## surface-bound CH3O on the mixed Al/Ni-terminated (110) plane of NiAl, simulation cell of 0.94 nm² in the surface plane
rev-vdW-DF2 results
work function (1.1 per nm²): 4.26 eV
mean Bader charge per adsorbate (1.1 per nm²): -0.87 e
work function (3.2 per nm²): 3.42 eV
mean Bader charge per adsorbate (3.2 per nm²): -0.89 e
work function (4.3 per nm²): 3.16 eV
mean Bader charge per adsorbate (4.3 per nm²): -0.90 e

## one Sb atom on free-standing monolayer 1T-TiS2 with one S vacancy in the upper face, where it lands from above, in a periodic sheet of 47 atoms
r2SCAN+rVV10 results
work function (on the atom's side): 5.40 eV

## clean Al(110) surface after uptake of 17.8 F atoms/nm², lateral cell area of 0.90 nm²
r2SCAN+rVV10 results
remark: a rebuilt layer, which a real surface needn't reach; this method missed its lab check on level shifts
work function: 3.91 eV
change in work function from the unmodified surface: -0.27 eV

## pseudomorphic W on Mo(100), 3 monolayers
r2SCAN+rVV10 results
remark: the slab's magnetism may be an artefact
work function: 4.21 eV
shortest distance from the first layer to substrate Mo: 2.71 Å
Bader charge per atom of the first layer: 0.00 e
magnitude of the top layer's Hirshfeld spin moment per atom: 0.02 μB
top layer's d-band centre relative to the Fermi level: 0.21 eV

## NO adsorbed on Rh(111), simulation cell of 1.01 nm² in the surface plane
rev-vdW-DF2 results
work function (1.0 per nm²): 5.64 eV
mean Bader charge per adsorbate (1.0 per nm²): -0.48 e
work function (4.0 per nm²): 6.09 eV
mean Bader charge per adsorbate (4.0 per nm²): -0.44 e
work function (6.0 per nm²): 6.28 eV
mean Bader charge per adsorbate (6.0 per nm²): -0.41 e

## pseudomorphic Re overlayer on Pt(111), 2 ML
r2SCAN+rVV10 results
remark: the slab's magnetism may be an artefact
work function: 5.04 eV
shortest distance from the first layer to substrate Pt: 2.73 Å
Bader charge per atom of the first layer: 0.34 e
magnitude of the top layer's Hirshfeld spin moment per atom: 0.00 μB
top layer's d-band centre relative to the Fermi level: -0.46 eV

## N-adsorbed RuSi(110) (CsCl-type, mixed Ru/Si termination), simulation cell of 0.97 nm² in the surface plane
rev-vdW-DF2 results
work function (1.0 per nm²): 5.21 eV
mean Bader charge per adsorbate (1.0 per nm²): -1.38 e

## Br-covered Mo(111) surface (atomic Br adlayer), simulation cell of 1.2 nm² in the surface plane
rev-vdW-DF2 results
work function (10.0 per nm²): 5.34 eV
mean Bader charge per adsorbate (10.0 per nm²): -0.43 e

## clean Ag(111) surface after uptake of 10.4 Cl atoms/nm², lateral cell area of 0.86 nm²
rev-vdW-DF2//r2SCAN+rVV10 results
remark: a rebuilt layer, which a real surface needn't reach; r2SCAN+rVV10 missed its lab check on level shifts
work function: 5.77 eV
change in work function from the unmodified surface: 1.03 eV

## tetragonal TaAs in I41md, suspended (001)-oriented film, 1.17 nm in thickness,, 8-atomic-layer slab, asymmetrically terminated, topmost layer Ta
PBEsol on rescaled r2SCAN geometries results
remark: this method missed its lab check on elements' work functions
work function (mean of the top and bottom faces): 4.63 eV

## pseudomorphic Pd on monolayer MoS2, 3 monolayers
r2SCAN+rVV10 results
work function: 4.72 eV
shortest distance from the first layer to substrate S: 2.32 Å
Bader charge per atom of the first layer: 0.03 e
magnitude of the top layer's Hirshfeld spin moment per atom: 0.40 μB
top layer's d-band centre relative to the Fermi level: -1.49 eV

## surface-bound Al(CH3) on the mixed Al/Co-terminated (110) plane of CoAl, simulation cell of 0.91 nm² in the surface plane
rev-vdW-DF2 results
work function (1.1 per nm²): 4.72 eV
mean Bader charge per adsorbate (1.1 per nm²): 0.90 e
work function (2.2 per nm²): 4.56 eV
mean Bader charge per adsorbate (2.2 per nm²): 0.94 e
work function (3.3 per nm²): 4.45 eV
mean Bader charge per adsorbate (3.3 per nm²): 0.91 e

## pseudomorphic Pd on bare TiC(100), 1 monolayer
r2SCAN+rVV10 results
work function: 3.55 eV
shortest distance from the first layer to substrate C: 1.99 Å
Bader charge per atom of the first layer: -0.20 e
magnitude of the top layer's Hirshfeld spin moment per atom: 0.00 μB
top layer's d-band centre relative to the Fermi level: -2.27 eV

## Li adatom on free-standing tetravacancy graphene (missing one C and its 3 nearest neighbours), adsorption geometry, 68-atom sheet under periodic boundary conditions
r2SCAN+rVV10 results
work function (on the atom's side): 4.54 eV

## adlayer of OH on the Si termination of C54-structured TiSi2(111), simulation cell of 1.36 nm² in the surface plane
rev-vdW-DF2 results
work function (0.7 per nm²): 4.51 eV
mean Bader charge per adsorbate (0.7 per nm²): -0.82 e

## cubic Pt in Fm-3m, suspended (111)-oriented film, 2.94 nm in thickness,, thickness of 13 atomic planes
RPBE on rescaled PBEsol geometries results
remark: this method missed its lab check on elements' work functions
work function: 5.56 eV

## H adsorbed on clean RuAl(110), coverage 23.9 nm⁻², lateral cell area of 1.00 nm²
RPBE//r2SCAN+rVV10 results
remark: r2SCAN+rVV10 missed its lab check on level shifts; r2SCAN+rVV10's magnetism here may be an artefact
work function: 4.51 eV
change in work function from the unmodified surface: -0.07 eV

## cubic TiN in Fm-3m, suspended (110)-oriented film, 1.2 nm in thickness,, thickness of 8 atomic planes
RPBE on rescaled r2SCAN geometries results
remark: this method missed its lab check on elements' work functions
work function: 2.98 eV

## Br overlayer of adatoms on Si-terminated TaSi2(10-12), simulation cell of 1.53 nm² in the surface plane
rev-vdW-DF2 results
work function (5.2 per nm²): 4.86 eV
mean Bader charge per adsorbate (5.2 per nm²): -0.58 e
work function (6.5 per nm²): 5.16 eV
mean Bader charge per adsorbate (6.5 per nm²): -0.57 e

## an adlayer of SiH on Ni(111), 0.85 nm² cell
rev-vdW-DF2 results
work function (9.4 per nm²): 4.26 eV
mean Bader charge per adsorbate (9.4 per nm²): 0.45 e
work function (11.8 per nm²): 4.30 eV
mean Bader charge per adsorbate (11.8 per nm²): 0.36 e
work function (18.9 per nm²): 4.57 eV
mean Bader charge per adsorbate (18.9 per nm²): 0.15 e

## one Co atom on free-standing graphene with a trivacancy, adsorption geometry, 69-atom sheet under periodic boundary conditions
r2SCAN+rVV10 results
work function (on the atom's side): 4.45 eV

## adsorption layer of CH3 on the (10-11) facet of epsilon-phase TaN with nitrogen termination, simulation cell of 1.12 nm² in the surface plane
rev-vdW-DF2 results
remark: at best metastable in rev-vdW-DF2; a forced packing, past saturation
work function (14.3 per nm²): 3.72 eV
mean Bader charge per adsorbate (14.3 per nm²): -0.21 e

## clean Cu(110) surface after uptake of 2.8 H atoms/nm², lateral cell area of 0.72 nm²
rev-vdW-DF2//r2SCAN+rVV10 results
remark: r2SCAN+rVV10 missed its lab check on level shifts
work function: 4.70 eV
change in work function from the unmodified surface: -0.02 eV

## layer of adsorbed N(CH3)2 on Mo/Si-terminated tetragonal MoSi2(110), simulation cell of 1.25 nm² in the surface plane
rev-vdW-DF2 results
remark: a forced packing, past saturation
work function (6.4 per nm²): 3.29 eV
mean Bader charge per adsorbate (6.4 per nm²): -0.51 e